## Cu2 Mg1 O3 in Pmmn, orthorhombic, substitutional N on the O site (5-fold site), 16.7% N
DFT-PBEsol results
density of states within about 0.4 eV of the Fermi energy: 0.356 states/eV per atom

## Co1 O6 Rh1 Sr1 in P312, trigonal
TM results
density of states within about 0.4 eV of the Fermi energy: 0.522 states/eV per atom
spin polarisation of the electronic states near the Fermi level: -38.11 %
maximum local spin moment: 1.078 Bohr magnetons

## In1 Ir4 Sb3 Sr2 in C222, orthorhombic
DFT-PBEsol results
density of states within about 0.4 eV of the Fermi energy: 0.552 states/eV per atom

## Al2 Co1 Cu1 Ir2 Ti2 in P4̄m2, tetragonal, neutral Co vacancy defect, 32-atom cell
DFT-PBEsol results
density of states within about 0.4 eV of the Fermi energy: 0.525 states/eV per atom
spin polarisation of the electronic states near the Fermi level: 10.99 %
total magnetization of the cell: 2.038 Bohr magnetons
maximum local spin moment: 0.997 Bohr magnetons

## C3 Ge2 N3 Zr8 in P3̄m1, trigonal, neutral Ge vacancy defect, 48-atom cell
r²SCAN+SOC results
density of states within about 0.4 eV of the Fermi energy: 0.313 states/eV per atom

## HfAg3S4 in P-43m, neutral Hf vacancy, 32-atom cell
DFT-PBEsol results
density of states within about 0.4 eV of the Fermi energy: 0.683 states/eV per atom

## Rh2Pd in P-3m1
DFT-r2SCAN results
density of states within about 0.4 eV of the Fermi energy: 1.540 states/eV per atom

## ordered Hf₃.₅Ti₀.₅ZnGeC₂ in Cm, monoclinic, close pair
DFT-PBEsol results
density of states within about 0.4 eV of the Fermi energy: 0.443 states/eV per atom
defect pairing energy (negative when pairing is favourable): 0.010 eV

## CdPbAsSb in Cm
DFT-r2SCAN results
density of states within about 0.4 eV of the Fermi energy: 0.148 states/eV per atom
Voigt–Reuss–Hill shear modulus: 15.46 GPa
Young's modulus E in the Hill approximation: 41.20 GPa
Poisson's ratio (Voigt–Reuss–Hill average): 0.333
polycrystalline P-wave velocity: 3.079 km/s
polycrystalline transverse sound velocity: 1.543 km/s

## N1 Sc6 Sn2 in Fm3̄m, cubic, neutral native Sn interstitial, 36-atom cell
DFT-r2SCAN results
density of states within about 0.4 eV of the Fermi energy: 0.970 states/eV per atom

## Ag5 Au5 Ba2 in Pmmm, orthorhombic, substitutional Cs on the Ba site (next to 12 Ag and 6 Au), 25% Cs
DFT-PBEsol results
density of states within about 0.4 eV of the Fermi energy: 0.369 states/eV per atom

## ordered Ni₅AlSe₁.₅S₀.₅ in Amm2, orthorhombic
r²SCAN+rVV10 results
density of states within about 0.4 eV of the Fermi energy: 0.513 states/eV per atom
ΔE_mix vs. I4/mmm Ni₅AlSe₂ and I4/mmm Ni₅AlS₂: -0.572 meV atom⁻¹

## Co5 Mn3 Ni2 in P4mm, tetragonal
DFT-r2SCAN results
remark: not the ground state
density of states within about 0.4 eV of the Fermi energy: 0.709 states/eV per atom
spin polarisation of the electronic states near the Fermi level: -47.12 %
maximum local spin moment: 3.528 Bohr magnetons

## Ag1 Pt7 in Fm3̄m, cubic, neutral Pt vacancy defect (next to 12 Pt), 32-atom cell
rev-vdW-DF2 results
density of states within about 0.4 eV of the Fermi energy: 1.147 states/eV per atom

## RhAgF6 in R-3
vdW-DF2 results
density of states within about 0.4 eV of the Fermi energy: 0.665 states/eV per atom
spin polarisation of the electronic states near the Fermi level: -45.43 %
maximum local spin moment: 0.860 Bohr magnetons

## In1 Ni4 Pd1 in F4̄3m, cubic
HISS results
density of states within about 0.4 eV of the Fermi energy: 0.527 states/eV per atom